Calculated properties

the reaction Ru(C6H6)(chd)* + O* → Ru(chd)* + cyclo[CH(O)CHCHCHCHCH]* on Ru(10-11), chd: 1,3-cyclohexadiene / harmonic transition-state theory on optB88-vdW//rev-vdW-DF2 (remark: the same calculation in rev-vdW-DF2 missed its lab check on barriers; only an estimate, as no saddle converged) / log10 of the forward rate constant in s⁻¹ (200 °C, per site at unit coverages) 2.3 / log10 of the forward rate constant in s⁻¹ (300 °C, per site at unit coverages) 4.2 / log10 of the forward rate constant in s⁻¹ (400 °C, per site at unit coverages) 5.5